First-principles data

O4 Si1 Zr1 (P21) by HSE06@PBE => computed smallest valence-to-conduction band gap at the same k-point 4.327 eV
CsAgH4SO5 (Cm) by PBE0@PBE => computed smallest valence-to-conduction band gap at the same k-point 5.764 eV
cubic lead zirconium oxide (Pm-3m) by PBE => computed smallest valence-to-conduction band gap at the same k-point 2.436 eV
Cs2PdC2 (P-3m1) by r²SCAN => computed smallest valence-to-conduction band gap at the same k-point 1.892 eV
C2 N4 Si1 (Pm) by PBE => computed smallest valence-to-conduction band gap at the same k-point 2.467 eV
ordered Si0.5Ge0.5 (P63/mmc), +2.4% uniaxial strain along [11-20] by LDA (remark: doubtful: the gap is so narrow that the bands may be crossed or inverted) => computed smallest valence-to-conduction band gap at the same k-point 0.378 eV
zinc-blende cadmium(II) selenide by PBE0 => computed smallest valence-to-conduction band gap at the same k-point 1.809 eV [experiment: band gap = 1.7 eV (zincblende, 300 K)]
titanium orthosilicate (C2) by revPBE => computed smallest valence-to-conduction band gap at the same k-point 3.881 eV
Cd1 Pb1 S1 Te1 (R3m) by HSE06 => computed smallest valence-to-conduction band gap at the same k-point 1.441 eV
Al1 In1 N4 Sc2 (Cm), at 10 GPa by AM05 => computed smallest valence-to-conduction band gap at the same k-point 1.541 eV
Au1 Na1 Te4 (P2/c) by r²SCAN => computed smallest valence-to-conduction band gap at the same k-point 0.629 eV
Al1 In1 O3 (P63/mmc) by r²SCAN => computed smallest valence-to-conduction band gap at the same k-point 3.353 eV
AgCl (F-43m) by GLLB-SC => computed smallest valence-to-conduction band gap at the same k-point 3.140 eV [experiment: AgCl (phase not stated): smallest direct gap = 5.46 eV (4.2 K, exciton peak plus binding energy, optical absorption)]
Hf2 In1 K1 O6 (P4/mmm), at 5 GPa by PBEsol => computed smallest valence-to-conduction band gap at the same k-point 0.420 eV
Cl1 O4 Rb1 (F-43m), +2.4% biaxial strain in the (001) plane by GW (G₀W₀@PBE) => computed smallest valence-to-conduction band gap at the same k-point 8.374 eV
InF3 (P-3m1), on the lattice of LuF3 by PBEsol (remark: doubtful) => computed smallest valence-to-conduction band gap at the same k-point 3.331 eV [experiment: unstrained InF3 (R-3c): band gap = 8.2 eV]